First-principles data

According to PBEsol, BeZn4SeTe4 in Imm2, #44 ((100) biaxial strain, ε_∥ = +1.5%, ε_⊥ = 0) has an energy relative to the unstrained cell of 4.538 meV/atom and a mean in-plane stress, positive in tension of 1.837 GPa.